At the PBEsol on HSE06 geometries level, a complex of an O vacancy and substitutional F on the O site in rutile GeO₂ (charge 0, spin 1/2, about C2v symmetry, nucleus: Ge with 4 O at 1.87 to 1.99 Å, with the most spin, mean of 2 alike) shows a germanium-73 quadrupole coupling constant (QCC) of 46.4 MHz and a Voronoi spin population of the atom of 0.241 electrons.